Calculated properties

Cs<sub>2</sub>Ca<sub>2</sub>H<sub>2</sub>Cl<sub>3</sub>F in Cmcm by SevenNet-0+D3(BJ) (machine-learned potential) => K<sub>0</sub> 29 GPa